PBE0-D4//rev-vdW-DF2 gives solid Mo(C12H18)(CO)3 (C12H18 has SMILES Cc1c(C)c(C)c(C)c(C)c1C) (molecular crystal, space group Pbca, 8 formula units per primitive cell, hypothetical packing copied from the Cr analogue) (remark: the same calculation in rev-vdW-DF2 missed its lab check on differences between like compounds) an electronic sublimation energy (no vibrational corrections) of 113.8 kJ mol⁻¹, a sublimation enthalpy at 298 K from the static energy with a −2RT correction of 108.9 kJ mol⁻¹ and a dispersion component (D4) of the static energy of sublimation of 106.9 kJ mol⁻¹.
LAK + Boltzmann transport with a constant mean free path gives Li2AuTl (F-43m) (r2SCAN structure) (remark: the same calculation in r2SCAN missed its lab check; the lattice has imaginary phonons at 295 K in one or more functionals) a nH(295 K) from the magnitude of the mean Hall coefficient of 10.6 ×10²² cm⁻³ and a 295 K Hall mobility per nm of MFP of 0.551 cm2/V·s.
r2SCAN+rVV10//rev-vdW-DF2 gives WO2F adsorbed on the Si-terminated (112) surface of tetragonal WSi2 (remark: the same calculation in rev-vdW-DF2 missed its lab check on binding energies) a harmonic free energy of adsorption at 10 Pa and 200 °C of -3.58 eV, a harmonic free energy of adsorption at 10 Pa and 300 °C of -3.27 eV and a harmonic free energy of adsorption at 10 Pa and 400 °C of -2.97 eV.
r2SCAN + T-matrix and Boltzmann transport predicts that Ni_Mg in rock salt magnesium oxide (neutral defect with 2 unpaired electrons) (remark: this method missed its lab check; leaves out scattering by the defect's spin or reorientation) has a n_defect for a 10% reduction in κL at 300 K of 5.8e+19 per cm³.
optB88-vdW//rev-vdW-DF2 predicts that IrF6(g) + 3 HCHO(g) → Ir(s) + 3 CO(g) + 6 HF(g) (remark: this method missed its lab check, putting depositions too far uphill) has an electronic energy of reaction of -4.49 eV, a Gibbs reaction energy at 200 °C, all gases at 1 bar each of -7.99 eV, a Gibbs reaction energy at 300 °C, all gases at 1 bar each of -8.69 eV and a Gibbs reaction energy at 400 °C, all gases at 1 bar each of -9.39 eV.
scalar-relativistic ωB97M-V predicts that a single gas-phase pair of neutral Co and Tl atoms (lowest state found, impact parameter b = 0, vs. Ecm) (remark: not checked against measurements) has a r_min at 300 eV of 0.892 Å, a r_min at 1000 eV of 0.661 Å and a r_min at 3000 eV of 0.4838 Å.
RPBE-D3//r2SCAN+rVV10 predicts that PCl3 adsorbed on the hydroxylated (0001) surface of α-Al2O3, with 15.3 bridging OH groups per nm² (associative (non-dissociative) adsorption at 0.73 nm⁻²) (remark: not checked against measurements; at best metastable, as a reacted form is lower in r2SCAN+rVV10) has an electronic adsorption energy ΔE_ads, exothermic negative of -0.58 eV.
r2SCAN+rVV10 predicts that zinc blende GaN with Zn on 18.8% of the cation sites and compensating vacancies on 6.25% of the N sites (stress-free, one quasi-random Ga39Zn9N45 cell) has an average volume per cation of 23.29 Å^3.
transition-state theory on r2SCAN+rVV10 predicts that the reaction RuO4 → RuO4* (in which the surface's Si-N bond parts) at a full inhibitor layer of octylphosphonic acid (bound by OctPO3H2 + NH2* → PC8H18O3* + NH3; 4.3 per nm²), less one molecule per cell, on amorphous Si3N4, surface groups: 4.3 NH2/nm² + 4.3 NH/nm² (lateral cell area 1.16 nm², under 10 Pa of gas) (remark: not checked against measurements; a structure isn't fully relaxed; from a constrained structure, not a true saddle; its edge-sharing tetrahedra may be unusually reactive; its electronic state is in doubt; one patch of a glass that a learned potential made; other bonds change too; the final products' energy is unknown; the reference layer relaxed to a lower form; the slab has a lower form; with estimated vibrations) has a log10(net TOF / s⁻¹) at 150 °C, without competing reactions of -61.2, a log10(net TOF / s⁻¹) at 250 °C, without competing reactions of -49.4 and a log10(net TOF / s⁻¹) at 350 °C, without competing reactions of -41.3.
r2SCAN+rVV10 gives polar orthorhombic (Pca21) Hf0.5Zr0.5O2 with Y on 12.5% of the cation sites, Ti on 6.25% of the cation sites and compensating vacancies on 3.12% of the O sites (stress-free, one quasi-random Hf13Zr13Y4Ti2O62 cell) an effective coordination number of Y of 6.8, a mean interatomic distance from Y to its bonded neighbors of 2.284 Å, an effective coordination number of Hf of 6.6, a mean interatomic distance from Hf to its bonded neighbors of 2.129 Å, an effective coordination number of Zr of 6.6 and a mean interatomic distance from Zr to its bonded neighbors of 2.142 Å.
B2GP-PLYP-D3(BJ)//ωB97X-D3(BJ) gives the gas-phase dissociative electron attachment e⁻ + In(NMe2) → In⁻ + NMe2 (remark: not checked against measurements; an atom's spin-orbit lowering may be too small) a 0 K thermochemical limit for the reaction of 2.33 eV.
r2SCAN+rVV10//rev-vdW-DF2 predicts that the conversion of adsorbed MoO2Cl2 and adsorbed SiCl3 into adsorbed MoO2Cl and adsorbed SiCl4 on Si-terminated Mo3Si(110) (remark: this method puts whole depositions too far uphill) has a surface reaction energy ΔE, each adsorbate in its own cell of 0.89 eV.
r2SCAN-D4//ωB97X-D3(BJ) predicts that the gas-phase dissociative ionization e⁻ + Ir(PH3) → Ir + PH3⁺ + 2 e⁻ (remark: not checked against measurements; includes a large, rough spin-orbit shift) has a 0 K thermochemical limit for the reaction of 11.96 eV.
PBEsol on HSE06 geometries gives a nearest-neighbor Al_Hf–Vac_O pair in HfZrO4 (HZO) (No. 7) (polar orthorhombic phase, Hf and Zr in alternate (001) planes, charge 0, spin 1/2, on the O site with 2 Hf and 2 Zr at a mean 2.19 Å, about C1 symmetry, nucleus: Zr with 6 O at 2.03 to 2.26 Å, 3.52 Å from the atom with the most spin) (remark: not checked against measurements) a ⁹¹Zr quadrupole coupling constant CQ of -51.5 MHz.
PBEsol gives off-center N on Ni's site in Ni2Al3 (P-3m1) (remark: not checked against measurements) a relative formation energy of N (most stable site = 0) under extreme Ni-rich conditions, at which a native defect forms at no energy cost of 0.10 eV, a relative formation energy of N (most stable site = 0) under extreme Al-rich conditions, at which a native defect forms at no energy cost of 0.00 eV and a defect formation energy relative to the lowest-energy N site, with chemical potentials halfway between their extremes of 0.00 eV.
scalar-relativistic r2SCAN gives a single gas-phase pair of neutral Ar and Xe atoms (screened-to-unscreened ratio of the internuclear potential, for the lowest state found) (remark: this method missed its lab check on noble gases' repulsion below 80 eV) a screening function Φ(R = 2 Å) of 0.00127, a screening function Φ(R = 2.2 Å) of 0.000783, a screening function Φ(R = 2.4 Å) of 0.000467, a screening function Φ(R = 2.6 Å) of 0.000269, a screening function Φ(R = 2.8 Å) of 0.000150 and a screening function Φ(R = 3 Å) of 7.96e-05.
transition-state theory on r2SCAN+rVV10 predicts that a single Mo adatom on the Mo/W(110) surface alloy with 25% Mo in the top layer (remark: not checked against measurements; the added element's arrangement is assumed) has a single-path hopping rate in the most favorable direction at 25 °C of 0.034 s⁻¹, a single-path hopping rate in the most favorable direction at 100 °C of 20 s⁻¹, a single-path hopping rate in the most favorable direction at 250 °C of 29000 s⁻¹ and a single-path hopping rate in the most favorable direction at 400 °C of 1.7e+06 s⁻¹.
r2SCAN predicts that an O atom (bonded to 2 In, 1 Ga and 1 Zn; 3.23 Å from the defect) at an O vacancy holding one H (charge -1; as H on metal; the missing O was bonded to 1 In, 1 Ga and 2 Zn; nearest metals Ga at 1.5 Å, In at 1.9 Å, Zn at 2.2 Å, In at 3.0 Å and In at 3.6 Å) in a-In–Ga–Zn–O with cation ratio In:Ga:Zn = 2:1:2 (remark: not checked against measurements; a learned potential made the glass; metals trap two of the electrons, and in HSE06 such forms are almost never as stable as charge +1; without the cell's charged background, about 0.2 eV higher per unit of positive charge; with the core hole its sign may differ) has an O 1s binding energy shift in the initial-state approximation, relative to the O mean in the pristine film of 0.06 eV and an initial-state ΔBE(O 1s) vs. the same atom without the defect of -0.32 eV.
transition-state theory on r2SCAN+rVV10 predicts that the reaction Si-N + H2O → Si-OH + H-N of one molecule with one Si-N bond in amorphous silicon nitride with excess silicon and 13 at.% incorporated H (SiN:H, simulated as Si52N56H16) (at one 1.81 Å bond picked for a low product, with the attacked Si bonded to 1 H, 2 N and 1 Si, and the leaving N to 3 Si at angles of 107° and 133° to the bond) (remark: not checked against measurements; the glass is a bond-switching model; may be several orders of magnitude too high; includes a lasting rearrangement of the glass; no tunnelling or back reaction) has a common logarithm of the rate per bond in s⁻¹ at sorption equilibrium with 1 bar of gas at 25 °C of -4.7.
r2SCAN+rVV10 gives BCl3 on an otherwise clean Ta(110) surface (associative (non-dissociative) adsorption at 0.81 nm⁻²) (remark: at best metastable, as a reacted form is lower in r2SCAN+rVV10) a minimum B-Ta distance between adsorbate B and surface Ta of 2.43 Å, a minimum Cl-Ta distance between adsorbate Cl and surface Ta of 2.53 Å and a largest Δd(B-Cl) on adsorption of 0.161 Å.
DD-RSH-CAM predicts that Ru_W in WO3 (tungsten trioxide) (No. 14) has a shortest Ru–O bond length, q = -1 of 1.74 Å, an off-center displacement of Ru (charge state -1) of 0.13 Å, a shortest Ru–O bond length, q = -2 of 1.76 Å, an off-center displacement of Ru (charge state -2) of 0.13 Å, a shortest Ru–O bond length, q = -3 of 1.91 Å and an off-center displacement of Ru (charge state -3) of 0.15 Å.
HSE06 (partly with r2SCAN force constants) + T-matrix and Boltzmann transport gives interstitial Fe in C (Fd-3m) (charge -2, no free-carrier scattering, 1e20 defects/cm³, 300 K, relaxation-time approximation) (remark: the same calculation in r2SCAN missed its lab check on dopants that give free carriers; from a small supercell, whose images affect the defect strongly) a phonon frequency f_50 at 50% of the accumulated κph of 3.7 THz and a Λph at 50% cumulative κph of 2300 nm.
r2SCAN gives wurtzite AlN with 4.17% Ca and 4.17% Zr on the cation sublattice (relaxed lattice parameters and positions (zero stress), one Al44Ca2Zr2N48 SQS, no configurational averaging) (remark: the same calculation in r2SCAN+rVV10 missed its lab check) an ordinary component of the high-frequency dielectric tensor, E ⊥ c of 4.41 and an ε∞ (E ∥ c) of 4.62.
PBE0-D3(BJ)/SMD//B3LYP-D4 with no outer waters gives the aqueous conversion of [Al(HSO3)(OH)(H2O)4]⁺ (octahedral, singlet, ligand bound by 1 O, protonated at O) to [Al(SO3)(H2O)5]⁺ (octahedral, singlet, ligand bound by 1 O) (balanced by liquid water; ligand, in any protonation state: sulfite) (remark: not checked against measurements) a standard-state Gibbs free energy change (25 °C) of -1.0 kJ mol⁻¹.